{"compound": "FeNi₅", "space_group": "Cmmm", "method": "r2SCAN", "interband ε2 (3 eV)": 13, "interband ε2 (5 eV)": 4.6}